At the DFT-r2SCAN level, Cu$_{10}$MgY in No. 47 shows an unscreened Drude plasma energy of 5.64 eV, a smallest principal Drude plasma energy ħω_p of 4.66 eV, a lowest plasmon energy of 8.34 eV, a localized surface plasmon resonance quality factor −ε$_{1}$/ε$_{2}$ at 633 nm of 0.99, a percentage of solar radiation absorbed by an opaque slab of 25 % and a fraction of daylight transmitted by a 10-nm-thick film of 35 %.
According to r²SCAN+rVV10, K2GaAlTe4 in I-4 has an electron effective mass m* of 1.70 m0.
According to r²SCAN+U, Mn$_{2}$NiO$_{24}$P$_{6}$Ti$_{3}$ in No. 146 has a μ_0M_s of 0.32 T.
According to DFT-r2SCAN, Sc6Ni16Ge7 in Fm-3m has a Sc 3d PDOS at E$_{F}$ (states/eV/Sc atom) of 0.69, a Ni 3d PDOS at E$_{F}$ (states/eV/Ni atom) of 0.65, a Ge 4s PDOS at E$_{F}$ (states/eV/Ge atom) of 0.043 and a Ge 4p PDOS at E$_{F}$ (states/eV/Ge atom) of 0.33.
At the DFT-r2SCAN level, BiCuTeO6 in P2/c shows an electron density-of-states effective mass of 5.2 m0, a conduction-band effective DOS at 300 K of 3e+20 per cm³, a gap to the next-higher conduction band in the same spin channel of 0.02 eV, a hole effective mass of 5.4 m0, a density-of-states mass m$_{d}$* for holes of 4.2 m0 and a hole effective density of states (Nv) at 300 K of 2.1e+20 per cm³.
At the DFT-r2SCAN level, As$_{2}$ScZr in No. 123 shows a volume per atom of 20 A^3/atom.
At the r²SCAN+U+rVV10 level, C$_{2}$H$_{9}$Cl$_{2}$NNiO$_{4}$ in No. 4 shows an effective mass m$_{n}$* for electrons 18° away from [101] of 18 m0 and a conduction-band effective mass along b of 23 m0.
According to DFT-r2SCAN, C$_{2}$In$_{2}$Nb$_{3}$Sc in No. 156 has a reflectance at 450 nm of 49 %, a reflectance at 550 nm of 52 %, a reflectance at 633 nm of 52 % and a reflectance at 650 nm of 52 %.
According to DFT-r2SCAN, Co5Ir in P-62m has an optical dielectric constant (real part, 633 nm) of -4.9 and an imaginary part of the dielectric function at 633 nm of 40.
According to DFT-r2SCAN, AlAu$_{4}$Mg in No. 12 has an electronic DOS at the Fermi energy of 0.27 per eV per atom.
According to r²SCAN+rVV10, BaBrSTl in No. 160 has an electron effective mass m* of 0.74 m0.
At the DFT-HSE06 level, Cl$_{6}$KTl$_{5}$ in No. 12 shows a computed band gap of 3.5 eV.
According to DFT-r2SCAN, InZn$_{2}$Zr$_{2}$ in No. 65 has an optical dielectric constant (real part, 633 nm) of 2.7 and an imaginary part of the dielectric function at 633 nm of 20.
According to r²SCAN+rVV10, La3SnTe2 in C2/c has a d$_{NN}$(La–Sn) of 3.21 Å and a d$_{NN}$(La–Te) of 3.25 Å.
At the DFT-r2SCAN level, Na2LaYF8 in I-4m2 shows an average Bader volume of Na of 8.3 Å^3, an average Bader volume of La of 17.7 Å^3, an average Bader volume of Y of 12.0 Å^3 and an average Bader volume of F of 15.2 Å^3.
At the r²SCAN+rVV10 level, C$_{7}$H$_{4}$N$_{4}$O$_{3}$Zn in No. 14 shows a volume per atom of 10 A^3/atom.
According to DFT-r2SCAN, Mg$_{2}$SnZn in No. 123 has a volume-normalized absorption cross section of a small nanosphere in water (400–700 nm) of 6.5 μm²/μm³ and a volume-normalized absorption cross section of a small nanosphere in water (700–1350 nm) of 4.6 μm²/μm³.
At the DFT-r2SCAN level, Cu$_{4}$ScTe$_{4}$ in No. 121 shows an average Bader charge of Cu of 0.15 e, an average Bader charge of Sc of 1.58 e and an average Bader charge of Te of -0.55 e.
At the DFT-r2SCAN level, MoPtZr$_{2}$ in No. 123 shows an elastic shear modulus of 51.4 GPa, an E-modulus of 140 GPa, a negative ratio of transverse to axial strain of 0.36, a ρ of 10.6 g/cm^3, a bulk modulus of elasticity of 170 GPa and an elastic anisotropy index Aᵁ of 0.57.
At the r²SCAN+rVV10 level, NdSeTe$_{2}$ in No. 63 shows an optical dielectric constant (real part, 633 nm) of -3.7 and an imaginary part of the dielectric function at 633 nm of 2.2.
According to DFT-r2SCAN, F$_{6}$IrLiRb$_{2}$ in No. 225 has an electron effective mass m* of 3.00 m0.
At the DFT-r2SCAN level, BaPt4Ga2 in P42/mnm shows an ε″ (interband, 0.5 eV) of 30, an ε″ (interband, 0.75 eV) of 29, an ε″ (interband, 1 eV) of 30, an ε″ (interband, 1.25 eV) of 21, an ε″ (interband, 1.5 eV) of 19 and an ε″ (interband, 2 eV) of 23.
At the r²SCAN+rVV10 shifted to the HSE06 gap level, C$_{12}$H$_{10}$Eu$_{2}$O$_{16}$ in No. 2 shows a threshold energy for direct absorption of 1 per micrometer of 2.78 eV, a computed absorption threshold measured from the band-gap energy of 0.03 eV, a threshold energy for direct absorption of 10 per micrometer of 2.95 eV, a direct-transition absorption coefficient α(589 nm) of 0.00 per μm and a maximum theoretical PV efficiency for a 0.5-micrometer-thick absorber (direct absorption only) of 7.1 %.
According to r²SCAN+rVV10, Bi$_{4}$In$_{15}$Mg in No. 123 has an electronic DOS at the Fermi energy of 0.42 per eV per atom.
At the r²SCAN shifted to the HSE06 gap level, davemaoite (CaO$_{3}$Si) in No. 221 shows a threshold energy for direct absorption of 10 per micrometer of 8.11 eV, a direct-transition absorption coefficient α(589 nm) of 0.00 per μm and a maximum theoretical PV efficiency for a 0.5-micrometer-thick absorber (direct absorption only) of 0.0 %.
At the DFT-r2SCAN level, AlAu$_{2}$Y$_{2}$ in No. 127 shows a number of electrons in occupied 4d states per Y atom of 2.1, an occupied Y 4d band center relative to the Fermi level of -2.60 eV, a number of electrons in occupied 5d states per Au atom of 9.5, an occupied Au 5d band center relative to the Fermi level of -5.29 eV, a number of electrons in occupied 3p states per Al atom of 2.5 and an occupied Al 3p band center relative to the Fermi level of -2.24 eV.
According to DFT-r2SCAN, Ca$_{4}$GeP$_{4}$ in No. 137 has an energy above the ground-state hull of 26 meV per atom, a cohesive energy E$_{c}$ of 3.98 eV atom⁻¹ and a ρ of 2.78 g/cm^3.
According to DFT-r2SCAN, Ac$_{2}$Cu$_{2}$O$_{5}$ in No. 12 has an electron effective mass m* of 6.10 m0.
According to DFT-r2SCAN, F$_{7}$ScSr$_{2}$ in No. 14 has an average Bader charge of Sr of 1.74 e, an average Bader charge of Sc of 2.24 e and an average Bader charge of F of -0.82 e.
At the DFT-r2SCAN level, CuHfNb in No. 129 shows a single-crystal elastic constant C11 of 211 GPa, a single-crystal elastic constant C12 of 105 GPa, a single-crystal elastic constant C13 of 112 GPa, a single-crystal elastic constant C33 of 234 GPa, a single-crystal elastic constant C44 of 55.3 GPa and a single-crystal elastic constant C66 of 68.8 GPa.
At the DFT-r2SCAN level, CoSbSc in No. 216 shows a CIELAB lightness L* of 69, an a* value of 2, a CIE b* of -3 and a CIELAB chroma C* of 3.
At the DFT-r2SCAN level, As$_{3}$Pd$_{4}$Sr$_{2}$Zn in No. 115 shows a plasma energy ħω_p of 4.01 eV, an rms band velocity at the Fermi level of 5.02 ×10⁵ m/s, a ρ$_{0}$ × λ of 16.4 ×10⁻¹⁶ Ω m², a smallest principal plasma frequency of 3.05 eV, a maximum plasma frequency of 4.41 eV and a ρλ along the most favorable axis of 13.4 ×10⁻¹⁶ Ω m².